Computed values

PBEsol+DMFT gives Ni3 Zn1 (I4/mmm) a largest lasting moment of a d shell in the paramagnet of 0.252 μB, a largest instantaneous moment of a d shell of 0.997 μB and a mass enhancement of the quasiparticles of 1.951. LDA gives Cs3RbRhO4 (Cm) (+1.8% shear strain between [010] and [100]) a calculated band gap of 0.26 eV.